First-principles data

formula  system  theory  remark  transition level above valence band of amorphous La2O3 (+1/0) [eV]
near-interfacial H_i defect in an a-La2O3/a-SiO2 stack  1.8 Å into the amorphous La2O3 from interface 2, bonded to 1 O at charge +1, bonded to 3 La at charge -1  TASK  one site in one model; a metastable level in HSE06; includes a wider rearrangement of the stack; the H stays a proton, with its electrons on the stack's own atoms; not converged with the cell's size; the same calculation in HSE06 missed its lab check  3.64